Crystal; Space group; System; Functional; Remark; Result
a 5-layer stack of H-MoTe2 in AbA BcB CaC BcB AbA stacking; -; sites lettered from the bottom, anions in capitals; r2SCAN+rVV10; -; "interlayer gap d between layers 1 and 2 from the bottom, measured between facing atomic planes 3.566 Å; interlayer gap d between layers 2 and 3 from the bottom, measured between facing atomic planes 3.560 Å; interlayer gap d between layers 3 and 4 from the bottom, measured between facing atomic planes 3.560 Å; interlayer gap d between layers 4 and 5 from the bottom, measured between facing atomic planes 3.566 Å"
monoclinic-phase ZrO2(-111) after hydroxylation, with 2.3 nm⁻² terminal OH, 2.3 nm⁻² bridging OH and 2.3 nm⁻² H2O; -; etch step *Zr + *OH + HF(g) + NH3(g) → *Zr-F + H2O(g) + NH3(g) (HF turning OH into H2O, with NH3 as the proton's relay), in-plane cell area of 1.33 nm²; r2SCAN+rVV10; -; "ZPE contribution to E_coads of both molecules before reaction 0.17 eV; vibrational zero-point energy of the separated products relative to that of the separated reactants -0.01 eV"
Al(CH3CH(CH2)CH3)3(ads) on RuAl(110) terminated by a mixed Al/Ru layer; -; -; rev-vdW-DF2; -; "shortest adsorbate-to-substrate Al–Ru bond distance 2.56 Å; shortest Al-Al bond length at the adsorbate/surface interface 2.68 Å; shortest adsorbate-to-substrate C–Ru bond distance 2.29 Å; shortest adsorbate-to-substrate H–Ru bond distance 1.97 Å; length of the longest Al-C bond within the adsorbed species 2.27 Å; aluminum–hydrogen bond length in the adsorbate 1.98 Å"
tetragonal Ta4N3; No. 139; Ru_{i} diffusion, rock-salt (B1) derivative with ordered vacancies; optB86b-vdW on r2SCAN geometries; "not checked against measurements; a lower path may be missing"; "activation energy for migration within the (001) plane 2.95 eV; migration barrier in all three dimensions 3.62 eV; formation energy of the highest transition state for Ru migration, referenced to bulk Ru 8.70 eV"